Arsenic on the sulfur site in ordered AgAlS0.5Te1.5 [C2, no. 5] (1 in every 4 substituted) was studied in MS0 (remark: doubtful: it includes the strain energy of another functional's geometry), where its substitutional energy equals 1.74 eV. Within MS0, chromium on the tungsten site (site 3 of 3) in AlTa6W5 [C2/m, no. 12] (1 in every 10 substituted) (remark: doubtful: it includes the strain energy of another functional's geometry) is found to have a substitutional energy of 0.38 eV. Within DFT-HSE06, silver on the calcium site in ordered Sr0.75Ca0.25F2 [I4/mmm, no. 139] (1 in every 4 substituted) (remark: doubtful: it includes the strain energy of another functional's geometry) is found to have a substitutional energy of 9.62 eV. Sn substituting for Hf in Ca3Hf2TaN6 [C2/m] (1 in 6) was studied in DFT (LDA) (remark: doubtful: it includes the strain energy of another functional's geometry), where its substitutional energy equals 5.73 eV. Bismuth on the aluminum site (next to 5 Al and 6 Cu) in η2-AlCu [C2/m, no. 12] (1 in every 15 substituted) was studied in PET-MAD-S 1.6 (machine-learned potential), where its substitutional energy equals 1.88 eV. Within DFT-HSE06, lanthanum on the molybdenum site in Ir3Mo [P6_3/mmc, no. 194] (1 in every 6 substituted) is found to have a substitutional energy of 1.67 eV. Ruthenium on the rhodium site in LiRhSbSc [F-43m, no. 216] (1 in every 8 substituted) was studied in vdW-DF-cx (remark: doubtful: it includes the strain energy of another functional's geometry), where its substitutional energy equals 1.11 eV. Within PET-OMat-S (machine-learned potential), bismuth on the germanium site (5-fold site) in Ge4La3Pd4 [C2/m, no. 12] (1 in every 12 substituted) is found to have a substitutional energy of 0.72 eV. Hafnium on the zirconium site (14-fold site) in Si3Zr5 [Fmmm, no. 69] (1 in every 20 substituted) was studied in TM (remark: doubtful: it includes the strain energy of another functional's geometry), where its substitutional energy equals 0.14 eV. Within r²SCAN+D3(BJ), iodine on the tellurium site (site 3 of 4) in HfSnTe4 [P3m1, no. 156] (1 in every 16 substituted) is found to have a substitutional energy of -0.30 eV. Antimony on the phosphorus site in cadmium silicon diphosphide chalcopyrite (1 in every 16 substituted) was studied in optB86b-vdW (remark: doubtful: it includes the strain energy of another functional's geometry), where its substitutional energy equals 1.04 eV. Molybdenum at a substitutional site in 2H-metallic silver (1 in every 36 substituted) was studied in DFT-PBEsol, where its substitutional energy equals 2.66 eV.